Q: What does MACE-MPA-0 (machine-learned potential) give for MnFeNi2 [C2/m] (remark: not the ground state)?
A: The VRH shear modulus G is 84.59 GPa, the Hill Young's modulus EH is 212.2 GPa, the ν_VRH is 0.255, the aggregate compressional wave velocity VP is 5.570 km/s, the vt (polycrystal) is 3.196 km/s and the Debye temperature from elastic constants is 469.1 K.

Task: estimate the PET-OMAD-S (machine-learned potential) result for the sodium germanide NaGe2 [P-3m1].
Answer: VRH shear modulus G 15.37 GPa, Hill Young's modulus EH 39.67 GPa, c11 85.33 GPa, c12 32.68 GPa, c13 16.30 GPa and c33 29.32 GPa